Computed values

Task: estimate the DFT (PBE) result for Pb2CGe (P3m1).
Answer: near-Fermi-level density of states (DOS, window half-width ≈ 0.2 eV) 0.398 states/eV per atom

Q: What does PBEsol+SOC give for LuYOsCu (No. 216)?
A: The near-Fermi-level density of states (DOS, window half-width ≈ 0.2 eV) is 0.542 states/eV per atom and the average Fermi velocity is 5.362 10⁵ m/s.

Task: estimate the DFT-LDA result for WReS4 (No. 187).
Answer: near-Fermi-level density of states (DOS, window half-width ≈ 0.2 eV) 0.541 states/eV per atom

Q: What does DFT (PBE) give for Au4Li (No. 166) (under biaxial strain of -1% in the (0001) plane)?
A: The near-Fermi-level density of states (DOS, window half-width ≈ 0.2 eV) is 0.276 states/eV per atom, the strain energy is 1.591 meV/atom and the mean in-plane stress σ_∥ (positive = tensile) is -1.197 GPa.

Task: estimate the DFT-LDA result for a freestanding sheet of TaSnS4 (cell parameters taken from TaSnSe4).
Answer: near-Fermi-level density of states (DOS, window half-width ≈ 0.2 eV) 0.411 states/eV per atom

Q: What does r2SCAN meta-GGA give for Hg3Sb (No. 25) (cell parameters taken from Ag3Sb)?
A: The near-Fermi-level density of states (DOS, window half-width ≈ 0.2 eV) is 0.400 states/eV per atom.

Task: estimate the DFT-LDA result for CaCu5-type SrCu5.
Answer: near-Fermi-level density of states (DOS, window half-width ≈ 0.2 eV) 0.489 states/eV per atom

Q: What does WC give for MoW2NbC4 (No. 25)?
A: The near-Fermi-level density of states (DOS, window half-width ≈ 0.2 eV) is 0.365 states/eV per atom.

Q: What does r2SCAN meta-GGA give for Zr2VWMn4 (No. 166)?
A: The near-Fermi-level density of states (DOS, window half-width ≈ 0.2 eV) is 0.525 states/eV per atom.

Q: What does DFT (PBEsol) give for NbMoSi4 (No. 65) (cell parameters taken from CoMoSi4)?
A: The near-Fermi-level density of states (DOS, window half-width ≈ 0.2 eV) is 0.259 states/eV per atom, the G_H is 194.3 GPa and the Hill Young's modulus E_H is 476.2 GPa.

Q: What does r2SCAN meta-GGA give for LiZnB2 (No. 187) (pressurized to 6 GPa)?
A: The near-Fermi-level density of states (DOS, window half-width ≈ 0.2 eV) is 0.132 states/eV per atom.

Task: estimate the DFT (PBE) result for a freestanding sheet of NbO2 (uniaxial Δa/a_0 = +1.6%, with a the shortest lattice vector) (remark: doubtful: the cells may differ in a second way, such as a distortion that only some of them made, so their differences needn't come from the stated change).
Answer: near-Fermi-level density of states (DOS, window half-width ≈ 0.2 eV) 0.659 states/eV per atom, strain energy 1.017 meV/atom and uniaxial stress (tension positive) 2.000 N/m

Q: What does revPBE give for L12 Fe3Pd (No. 221)?
A: The near-Fermi-level density of states (DOS, window half-width ≈ 0.2 eV) is 1.127 states/eV per atom, the spin polarisation in the vicinity of the Fermi level is -77.34 %, the G_H is 15.50 GPa, the Hill Young's modulus E_H is 45.04 GPa, the second-order elastic constant C11 is 160.3 GPa and the second-order elastic constant C12 is 159.8 GPa.

Q: What does DFT (PBEsol) give for EuMnCoAs2 (I-4m2) (+2.4% uniaxial strain along [110]) (remark: doubtful)?
A: The near-Fermi-level density of states (DOS, window half-width ≈ 0.2 eV) is 0.859 states/eV per atom and the spin polarisation in the vicinity of the Fermi level is 38.64 %.

Task: estimate the DFT (PBEsol) result for IrPd2NiGe2 (P-4m2) (+2.4% uniaxial strain along [100]).
Answer: near-Fermi-level density of states (DOS, window half-width ≈ 0.2 eV) 0.373 states/eV per atom, strain energy 2.478 meV/atom and uniaxial stress σ (positive in tension) 2.504 GPa

Q: What does DFT (PBE) give for ordered NiGe0.5Si0.5 (No. 26) (under biaxial strain of +1.2% in the (001) plane)?
A: The near-Fermi-level density of states (DOS, window half-width ≈ 0.2 eV) is 0.293 states/eV per atom.